Simulation summary

Calculations on RhIrSe₃ in Pna2₁ with DFT (r2SCAN) yield a volumetric mass density of 9.62 g/cm3, a ΔE vs. competing phases of 19 meV/atom, a crystal binding energy relative to isolated atoms of 4.45 eV per atom and a density of states at the Fermi level of 0.02 per eV per atom. Calculations on Ca₂₀PbHgSn₆As₆Se₁₈ in P3̄1m with DFT-PBEsol yield a volumetric mass density of 4.62 g/cm3 and a ΔE vs. competing phases of 36 meV/atom.